r2SCAN meta-GGA run on AuSnSb2 [I-42d, No. 122], point defect In_Sn, 1 in 8 finished: substitution energy E_sub = -0.1 eV
r2SCAN+SOC run on MgHg3S4 [P-43m, No. 215], point defect Cu_Mg, 1 in 4 finished: substitution energy E_sub = 3.1 eV
PBE0 run on BaSb2Al2O7 [R32, No. 155] finished: theoretical energy gap = 5.2 eV
vdW-DF-C09 run on HfPt2S3Se3 [Cm], sheet, 3 layers (remark: doubtful) finished: VBM depth below vacuum = 5.6 eV
OFR2 run on Co8Al3B [P422, No. 89] finished: DOS within ~0.4 eV of EF = 0.972 states/eV per atom, spin polarization around the Fermi energy = -60.04 %, maximum spin magnetic moment on a single atom = 1.293 Bohr magnetons
HSE06 hybrid DFT run on In2TaNbO8 [P2] finished: theoretical energy gap = 5.0 eV
r2SCAN meta-GGA run on Hf2PdH2 [I4/mmm, No. 139], (101) facet, 12.2 Å film finished: workfunction = 3.7 eV
HSE06 hybrid DFT run on TlF [Pmmn, No. 59], (010) facet, 13.3 Å film finished: average nearest-neighbor distance = 2.492 Å, distance between the top and bottom atomic planes of the slab = 10.82 Å, shortest interatomic distance d_min = 2.458 Å